Crystal & Space group & Case & Functional & Remark & Result \\
\hline
(100) NaBH3 surface & P-1, No. 2 & 14.3 Å film & DFT-HSE06 & doubtful: a missing or small moment may come from starting with too little spin, or none & workfunction 4.00 eV \\
ordered Ga0.5Al0.5Te0.375Se0.625 & P3m1, No. 156 & Cl dopant on a Se site (Cl_Se) (site 2 of 5), 1 in 20 & r²SCAN+D3(BJ) & doubtful: the moment doesn't fit the electron count, so bands are partly filled on this k-mesh & calculated energy separation between the highest filled and lowest empty states 0.000 eV \\
CsNa2Bi & P-3m1, No. 164 & - & DFT-HSE06 & - & calculated bandgap energy 0.37 eV \\
Ba2Mg2ScBi4 & C2/m & (001) surface, 7.2 Å film & DFT-HSE06 & doubtful & density of states within about 0.2 eV of the Fermi energy 0.425 states/eV per atom \\